DFT results

At the r2SCANh level, Y₂NaCsSe₄ [#187] shows a computed minimum direct energy gap of 3.502 eV.

According to MGGAC, CaClI [#12] (+3% strain along [001], no Poisson relaxation) has a computed minimum direct energy gap of 5.252 eV.

At the HSE06 level, BiAuBa₂ [#225] shows a computed minimum direct energy gap of 1.185 eV.

At the GW (G0W0@r2SCAN) level, BiVBaO₆ [#149] shows a computed minimum direct energy gap of 2.322 eV.